formula; space group; case; functional; substitution energy [eV]
Ag₆Cu; No. 139; Cd atom occupying an Ag lattice site (CdAg) (site 1 of 3), site fraction 1/30; PBEsol; -0.22